DFT results

r²SCAN+rVV10 run on slab of Si(100)-(2×1) with one NH2 and one H bonded to every dimer, NH2 lining one side of the row and H the other, etch step (*Si)2(*SiH)Si(NH2) + H2O(g) → (*Si)2Si(NH2)(OH) + *SiH2 (H2O breaking the Si-Si dimer bond), 1.18 nm² cell finished: change in the cell's outward dipole (after the step, with any gaseous product gone, from the surface before the step) = 0.06 e Å
r²SCAN+rVV10 run on Ge(111), with one H on each top Ge atom, etch step (*Ge)2Ge(OH)2 + H2O(g) + NH3(g) → (*Ge)Ge(OH)3 + *GeH + NH3(g) (H2O breaking the Ge-Ge back bond, with NH3 as the proton's relay; once the site has reacted with 1 H2O), 1.25 nm² cell (remark: the saddle covers only a later part of the step) finished: change in the cell's outward dipole (at the transition state, from the surface before the step) = 0.16 e Å, Hirshfeld charge of the reacting O atom (at the transition state) = -0.28 e, Hirshfeld charge of the reacting N atom (at the transition state) = -0.18 e
r²SCAN+rVV10 run on fluorine-passivated Si0.5Ge0.5(100)-2×1 surface with a single F bonded to every dimer atom, etch step (*Ge)(*Si)(*SiF)GeF + F2(g) → (*Ge)(*Si)GeF2 + *SiF2 (F2 breaking the Ge-Si dimer bond), at the Ge that starts bonded to F at 1.75, Si at 2.40, Si at 2.47 and Ge at 2.44 Å, whose 2.47 Å bond breaks, 1.22 nm² cell (remark: one random arrangement of the alloy) finished: change in the cell's outward dipole (after the step, with any gaseous product gone, from the surface before the step) = -0.02 e Å
r²SCAN+rVV10 run on β-Si3N4(0001) with 6.0 Si-H and 6.0 NH per nm², etch step (*N)2(*NH)SiH + HF(g) + HF(g) → (*N)(*NH)SiHF + *NH + HF(g) (HF breaking the Si-N back bond (to *N), with a second HF as the proton's relay), 1.50 nm² cell finished: change in the cell's outward dipole (after the step, with any gaseous product gone, from the surface before the step) = -0.03 e Å